DFT results

Crystal; Symmetry; System; Method; Remark; Result
MoGe₂; Pnma, No. 62; +1.2% uniaxial strain along [100]; PET-OMAD-S (machine-learned potential); -; "strain energy 1.284 meV per atom; applied uniaxial stress (σ > 0 for tension) 2.337 GPa"
Zr₂SrBaO₆; Amm2, No. 38; +3% biaxial strain in the (001) plane; rigid-ion Morse (force field); doubtful; "strain energy 25.46 meV per atom; average in-plane stress (tensile positive) 8.873 GPa"
PdCoFe₂; P4/mmm, No. 123; -3.6% biaxial strain in the (001) plane; DFT (PBE); doubtful; strain energy 18.65 meV per atom
Cd2Zn6S7Se; Cm; +1.5% biaxial strain in the (010) plane; PET-MAD-S 1.6 (machine-learned potential); -; "strain energy 3.567 meV per atom; average in-plane stress (tensile positive) 1.774 GPa"
3C-SiC; F-43m; +3% biaxial strain in the (001) plane, other dimensions held; Tersoff (force field); -; "strain energy 28.85 meV per atom; average in-plane stress (tensile positive) 13.99 GPa"
rock-salt SnTe; Fm-3m; +2.25% biaxial strain in the (0001) plane, other dimensions held; DFT (PBEsol); -; "strain energy 9.647 meV per atom; average in-plane stress (tensile positive) 2.133 GPa"
AlIn₃Sb₂Bi₂; Fmm2, No. 42; +2% uniaxial strain along [010], other dimensions held; MACE-MPA-0 (machine-learned potential); -; "strain energy 1.475 meV per atom; applied uniaxial stress (σ > 0 for tension) 0.738 GPa"
Ba4Zr3SnO12; P4/mmm; +2% biaxial strain in the (001) plane; DFT (PBE); -; "strain energy 10.56 meV per atom; average in-plane stress (tensile positive) 5.692 GPa"
ZnGePAs; R3m; +1% biaxial strain in the (0001) plane; PET-OMAD-S (machine-learned potential); -; "strain energy 1.809 meV per atom; average in-plane stress (tensile positive) 1.355 GPa"
MnPbI₄; R3̄m, No. 166; +0.5% biaxial strain in the (0001) plane; PET-OMat-S+D3(BJ) (machine-learned potential); -; "strain energy 0.245 meV per atom; average in-plane stress (tensile positive) 0.213 GPa"
matlockite-type BiOI; -; +1.6% biaxial strain in the (001) plane; r2SCAN+D3(BJ); -; "strain energy 4.976 meV per atom; average in-plane stress (tensile positive) 2.064 GPa"
AlInGa2As4; P-4m2; -2.25% uniaxial strain along [110], other dimensions held; DFT (PBEsol); -; "strain energy 4.070 meV per atom; applied uniaxial stress (σ > 0 for tension) -2.326 GPa"
Al3FeCo2Ni2; I4mm; +1.6% uniaxial strain along [100], other dimensions held; MACE-MPA-0 (machine-learned potential); -; "strain energy 2.839 meV per atom; applied uniaxial stress (σ > 0 for tension) 4.709 GPa"
CrO₃; Ama2, No. 40; -1.5% uniaxial strain along [001]; PBE+D3(BJ); -; "strain energy 0.343 meV per atom; applied uniaxial stress (σ > 0 for tension) -0.295 GPa"
TiHfO₄; P2₁2₁2, No. 18; +4.5% shear strain between [100] and [010]; MACE-MPA-0 (machine-learned potential); -; "strain energy 7.538 meV per atom; τ_shear 4.660 GPa"
SnF₂; P4₁2₁2, No. 92; -0.8% uniaxial strain along [100]; WC; doubtful: it includes the strain energy of another functional's geometry; strain energy -0.411 meV per atom
V₂LiO₄ spinel; -; +0.75% biaxial strain in the (001) plane; CHGNet 0.3.0 (machine-learned potential); -; "strain energy -0.343 meV per atom; average in-plane stress (tensile positive) -0.065 GPa"
ZnCdCaS₃; P3m1, No. 156; -1% biaxial strain in the (0001) plane; PET-OMat-S (machine-learned potential); -; "strain energy 1.331 meV per atom; average in-plane stress (tensile positive) -0.842 GPa"
hexagonal CdTe; P6₃mc, No. 186; +0.5% uniaxial strain along [1-100]; SevenNet-0 (machine-learned potential); -; "strain energy 0.076 meV per atom; applied uniaxial stress (σ > 0 for tension) 0.137 GPa"
rock-salt LaSb; Fm-3m; +1% biaxial strain in the (001) plane; DFT (PBE); -; "strain energy 2.820 meV per atom; average in-plane stress (tensile positive) 1.288 GPa"
CdS; P6₃mc, No. 186; -1.5% uniaxial strain along [0001]; Stillinger-Weber (force field); -; "strain energy 1.964 meV per atom; applied uniaxial stress (σ > 0 for tension) -1.687 GPa"
Ga₆SeS₅; Cm, No. 8; +3% biaxial strain in the (100) plane, other dimensions held; SevenNet-l3i5+D3(BJ) (machine-learned potential); -; "strain energy 11.26 meV per atom; average in-plane stress (tensile positive) 2.511 GPa"
VTa₃; P2/m, No. 10; +0.8% biaxial strain in the (001) plane; PET-OMAD-S (machine-learned potential); -; "strain energy 0.830 meV per atom; average in-plane stress (tensile positive) 0.975 GPa"
GaInSb₂; P3m1, No. 156; -3% uniaxial strain along [11-20]; PET-OMAD-S (machine-learned potential); -; "strain energy 5.218 meV per atom; applied uniaxial stress (σ > 0 for tension) -1.778 GPa"
AlLaO₃; I4/mcm, No. 140; +3% shear strain between [110] and [001]; MACE-MPA-0 (machine-learned potential); -; "strain energy 2.434 meV per atom; τ_shear 3.650 GPa"
diamond (C); -; +3.6% biaxial strain in the (001) plane; DFT (PBEsol); doubtful; strain energy 45.50 meV per atom
SnSi₃Ge₄; Pmm2, No. 25; -1.5% biaxial strain in the (001) plane; DFT (r2SCAN); -; "strain energy 4.989 meV per atom; average in-plane stress (tensile positive) -2.271 GPa"
high-temperature tetragonal NbPO₅; -; +4.5% shear strain between [001] and [100]; PET-OMAD-S (machine-learned potential); -; "strain energy 2.959 meV per atom; τ_shear 1.738 GPa"
AgBa₂Si₃; Fddd, No. 70; +2.4% uniaxial strain along [001], other dimensions held; DFT (PBE); -; "strain energy 3.711 meV per atom; applied uniaxial stress (σ > 0 for tension) 1.878 GPa"
BN; -; free-standing 2D crystal, -0.75% biaxial strain in its plane; DFT (r2SCAN); -; "strain energy 3.872 meV per atom; mean in-plane stress (σ_xx + σ_yy)/2 (negative in compression) -2.887 N/m"
ThSb2; P4/nmm; +1.5% biaxial strain in the (110) plane; PET-OMat-S (machine-learned potential); -; "strain energy 6.046 meV per atom; average in-plane stress (tensile positive) 2.126 GPa"
GeSiO₄; P2₁/c, No. 14; +1% uniaxial strain along [100]; rigid-ion Morse (force field); -; "strain energy 1.052 meV per atom; applied uniaxial stress (σ > 0 for tension) 3.564 GPa"